First-principles data

LaAuO2(SeO4) (P-1) by HSE06 => theoretical band gap 3.46 eV
K4ZnFe2GeO8 (P1, no. 1) by r2SCAN => volume 15.4 Å³/atom
Eu2Ir2HgSn3 (Cm, no. 8) by r2SCAN => volume 23.1 Å³/atom
γ-NaFeO2 by r2SCAN => magnetisation μ0M in r2SCAN 0.00 T
Li2PtS3 (C2/m, no. 12) by PBE => volume 16.8 Å³/atom
YBiMn2O6 (Pmc2_1, no. 26) by r2SCAN => theoretical least direct gap 1.23 eV
TiCl3 (C2/m, no. 12) by r2SCAN+rVV10 => formation energy -1.87 eV/atom; vs lab value: TiCl3 (α, BiI3 type, R-3): formation enthalpy -691 kJ/mol
LiFeCr4Se8 (F-43m, no. 216) by HSE06 => band gap by HSE06 0.94 eV
Li3ScO2(N3)2 (C2/m) by r2SCAN => volume 10.2 Å³/atom
NaLiCO3 (P1, no. 1) by DD-r2SCANH => theoretical band gap 9.57 eV
Rb3Mn2F7 (I4/mmm, no. 139) by r2SCAN+U => volume 16.7 Å³/atom
Mo2AlC MAX phase (P63/mmc) by r2SCAN => net magnetic moment 0.00 μB/atom